When MgTiTeCl$_3$ [P3m1] is calculated with r2SCAN+U+rVV10 (remark: the magnetic order is undecided), the net magnetization is 0.17 μB per atom.
We ran HSE06 on Cr2S3 [R-3c] and found that its atomic volume is 17.1 Å3/atom.
When Ba$_3$RuON$_4$ [I4/mcm] is calculated with r2SCAN, the O p character of the valence band edge is 63 %.
We ran r2SCAN on Mo5Sb4 [I4/m] and found that its bulk modulus B$_0$ is 120 GPa.